{"compound": "Mn at the Σ5 (001) twist grain boundary in bcc Mo", "system": "1.01 solute atoms per nm²", "method": "r2SCAN", "remark": "this method missed its lab check", "ΔE_seg of the lowest-energy segregation site vs. the most stable bulk Mo site (negative = favourable) [eV]": -0.45}